Computed values

## cubic WRu2Al (#225)
MACE-MPA-0 (machine-learned potential) results
Voigt–Reuss–Hill shear modulus: 84.44 GPa
Young's modulus E in the Hill approximation: 231.6 GPa
single-crystal elastic constant C11: 355.4 GPa
single-crystal elastic constant C12: 272.5 GPa
single-crystal elastic constant C44: 135.4 GPa
ν_VRH: 0.371

## wurtzite GaAs
PBE+D3 results
Voigt–Reuss–Hill shear modulus: 41.28 GPa
Young's modulus E in the Hill approximation: 102.3 GPa
energy relative to zinc blende: 12.60 meV atom⁻¹
ν_VRH: 0.239
Vickers hardness predicted by an empirical model: 6.233 GPa
measured: GaAs (F-43m): shear modulus 46.6 GPa, Young's modulus 116 GPa, Poisson's ratio 0.24; GaAs (zinc blende, F-43m): microindentation hardness 7.07 GPa (20 g load, PMT-3 microhardness tester)

## cubic RuCoAl2 (#225)
MACE-MPA-0 (machine-learned potential) results
Voigt–Reuss–Hill shear modulus: 124.3 GPa
Young's modulus E in the Hill approximation: 309.5 GPa
single-crystal elastic constant C11: 350.9 GPa
single-crystal elastic constant C12: 128.3 GPa
single-crystal elastic constant C44: 133.8 GPa
ν_VRH: 0.245

## Re3MoO12 (Im-3m)
PET-OMAD-S (machine-learned potential) results
Voigt–Reuss–Hill shear modulus: 129.0 GPa
Young's modulus E in the Hill approximation: 328.1 GPa
ν_VRH: 0.272
longitudinal wave speed c_L in a polycrystal: 7.888 km/s
transverse acoustic velocity v_T in polycrystalline form: 4.414 km/s
θ_D from the mean sound velocity: 617.9 K